DFT results

formula	symmetry	system	method	remark	result
CdI<sub>2</sub>O<sub>2</sub>Pb<sub>2</sub>	-	substitutional N on the O site (N<sub>O</sub>) in a sheet, site fraction 1/10	DFT (r2SCAN)	-	net spin moment of the cell 1 μB; largest spin moment on one atom 0.571 μB
Sr3Au9Ag2	C2/m	neutral Ag-on-Au antisite (8-fold site), 28-atom cell	hybrid DFT (HSE06)	-	density of states within about 0.4 eV of the Fermi level 0.236 states/eV per atom
WMoGe4	-	(110) film, about 9 Å thick, with Ti for the outermost Mo	hybrid DFT (HSE06)	-	density of states within about 0.2 eV of the Fermi level 0.495 states/eV per atom
Zr4Al	I4/m	-	MACE-MPA-0 (machine-learned potential)	-	formation energy -0.19 eV per atom
Mg-Pd-Ga compound MgPdGa	P-62m	(10-10) surface, slab thickness = 8.5 Å	hybrid DFT (HSE06)	-	work function 4.23 eV
ScIrGa2	Cmcm	-	rMS-RPBEl	-	density of states within about 0.2 eV of the Fermi level 0.574 states/eV per atom
manganese gallium germanide (MnGaGe)	P4/nmm	substitutional Hg on the Ga site (Hg<sub>Ga</sub>), site fraction 1/8	MACE-MPA-0 (machine-learned potential)	-	substitution energy 1.33 eV
I<sub>7</sub>Nb<sub>3</sub>Te	P3m1	2D sheet, 2-layer-thick film	rVV10	doubtful	ionization energy 4.43 eV
SrAu2In	R-3m	Sn substituting for In, 1 in 8	hybrid DFT (HSE06)	-	density of states within about 0.4 eV of the Fermi level 0.395 states/eV per atom
V11Ir	Immm	-	DFT (PBEsol)	-	volume 12.9 Å³ per atom
SnHfGe2O7	C2	neutral Ge vacancy, 33-atom cell, from the pure elements	DFT (r2SCAN)	doubtful: two programs disagree under PBEsol	formation energy 2.64 eV
magnesium mercury selenide (MgHgSe<sub>2</sub>)	Cm	(010) surface, slab thickness = 4.3 Å	hybrid DFT (HSE06)	-	electron affinity 3.63 eV
Ni3ZnAl2	P4/mmm	(110) surface, 4.1 Å film	r2SCAN+rVV10	-	surface energy 2.03 J/m²
zirconium titanium carbide (Zr<sub>4</sub>TiC<sub>5</sub>)	C2/m	-	r2SCAN+SOC	-	density of states within about 0.4 eV of the Fermi level 0.143 states/eV per atom
barium magnesium iron hydride (BaMg<sub>2</sub>FeH<sub>8</sub>)	P-3m1	(10-10) surface, slab thickness = 7.8 Å	rMGGAC	-	calculated smallest direct gap 2.466 eV
tungsten chromium aluminum carbide (WCr<sub>3</sub>Al<sub>2</sub>C<sub>2</sub>)	P3m1	(11-20) surface, slab thickness = 5.7 Å	DFT (PBEsol)	-	magnetic moment 0.41 μB per atom
beryllium cadmium sulfide (BeCd<sub>3</sub>S<sub>4</sub>)	I-42m	(100) surface, slab thickness = 14.0 Å	DFT (r2SCAN)	-	surface energy 1.14 J/m²
Hf<sub>4</sub>SSe	P-6m2	substitutional Cl on the S site (Cl<sub>S</sub>), site fraction 1/4	MACE-MPA-0 (machine-learned potential)	-	substitution energy 1.28 eV
Rh2AgSi	P4/mmm	(110) surface, 8.1 Å film	DFT (r2SCAN)	-	mean distance to the nearest neighbour 2.521 Å; distance between the film's outermost nuclei 6.141 Å; shortest distance between two atoms 2.390 Å
Zr-Ta-Nb compound ZrTa<sub>2</sub>Nb<sub>3</sub>	P4/mmm	(110) surface, slab thickness = 7.0 Å	r2SCAN+SOC	-	density of states within about 0.2 eV of the Fermi level 1.307 states/eV per atom
Nb-Ni compound NbNi<sub>8</sub>	I4/mmm	-	MACE-MPA-0 (machine-learned potential)	-	bulk modulus 210 GPa
In₂AsBi	I4̄2d	-	PBE0	doubtful	calculated widest gap near the Fermi level 1.014 eV; calculated gap between filled and empty levels 1.014 eV
Ra2AuInO4	P4/mmm	Pb substituting for Au, 1 in 4	BEEF-vdW	doubtful	net spin moment of the cell 0.333 μB; largest spin moment on one atom 0.070 μB
hafnium zirconium selenide (HfZr<sub>3</sub>Se<sub>8</sub>)	R-3m	2D sheet, 2-layer-thick film	HSE06+D3	-	calculated band gap 1.06 eV